compound; symmetry; method; particle elongation (Gibbs–Wulff construction); flatness of the minimum-surface-energy crystal shape; Wulff area fraction of the main facet family [%]; average surface energy γ_avg of the Wulff particle [J m-2]; formation energy of a 5 nm nanoparticle [eV per atom]; sphericity (Wulff construction)
Os2La5Si2Sb2O3Br; P4mm, no. 99; r2SCAN+rVV10; 1; 4.97; 71; 0.59; -1.930; 0.62